According to r²SCAN, Li2LuYSe4 (No. 10) has a hole eff. mass (directional harmonic avg.) of 0.708 m0.
According to HSE06+D3(BJ), Ta2Se (No. 129) (uniaxial strain ∥ [100]: +0.8%) has a minimum optical phonon frequency ω_min at the Γ point (imaginary modes negative) of 59.12 1/cm.
At the PBEsol+DMFT level, Ti2P (P-62m) shows a calculated band-gap energy of 0.00 eV.
At the PET-MAD-S 1.6 (machine-learned potential) level, Nb2RuMo (No. 12) shows a compression modulus of 178 GPa.